DFT results

When the tantalum niobium boride TaNb2B4 (Immm) is calculated with r2SCAN, the calculated band gap is 0.00 eV.

We ran HSE06 on Ca2Co2SiC (Immm) and found that its calculated band gap is 0.00 eV.

When Ba2Au6Sn3 intermetallic (P-62m) is calculated with r2SCAN, the calculated band gap is 0.00 eV.

When the lithium silver oxide LiAg3O2 (Ibam) is calculated with HSE06, the calculated band gap is 1.84 eV.

We ran HSE06 on the copper aluminum selenide CuAl3Se5 (P1) and found that its calculated band gap is 2.81 eV.

We ran HSE06 on Ba2Ag2SeS2 (C2/m) and found that its calculated band gap is 1.94 eV.

When C12H11Cl3N3Ru (P-1) is calculated with HSE06, the calculated band gap is 2.02 eV.

We ran HSE06 on the lanthanum scandium technetium oxide LaScTcO6 (C2) and found that its calculated band gap is 1.64 eV.